{"compound": "Ta2HfMoP4", "space_group": "P3m1", "method": "GGA-PBEsol", "bulk modulus [GPa]": 199}
{"compound": "barium technetium hydride Ba2TcH7", "space_group": "Cm, no. 8", "method": "PET-OMat-S+D3(BJ) (machine-learned potential)", "bulk modulus [GPa]": 38}
{"compound": "LaYS2", "space_group": "P4/mmm", "method": "HISS", "bulk modulus [GPa]": 95}
{"compound": "MgYNi2P2", "space_group": "P-3m1", "method": "GGA-PBEsol", "bulk modulus [GPa]": 106}
{"compound": "Ti2CuIn", "space_group": "P4/mmm", "method": "HSE06", "bulk modulus [GPa]": 114}
{"compound": "Mg2HgZnSe4", "space_group": "P3m1", "method": "PET-OMat-S (machine-learned potential)", "bulk modulus [GPa]": 46}
{"compound": "ZnIn3PTe4", "space_group": "P1", "method": "PET-OMat-S+D3(BJ) (machine-learned potential)", "bulk modulus [GPa]": 34}
{"compound": "Sc2SeTe", "space_group": "P63/mmc, no. 194", "method": "MACE-MPA-0 (machine-learned potential)", "bulk modulus [GPa]": 67}
{"compound": "LaYPtPd", "space_group": "F-43m", "method": "GGA-PBEsol", "bulk modulus [GPa]": 98}
{"compound": "intermetallic Ti2MoGa", "space_group": "Fm-3m, no. 225", "method": "GGA-PBEsol", "bulk modulus [GPa]": 165}
{"compound": "La2SrS2H4", "space_group": "I4/mmm, no. 139", "method": "GGA-PBEsol", "bulk modulus [GPa]": 67}
{"compound": "tin lead silicide Sn2PbSi", "space_group": "P3m1, no. 156", "method": "PET-OMat-S (machine-learned potential)", "bulk modulus [GPa]": 38}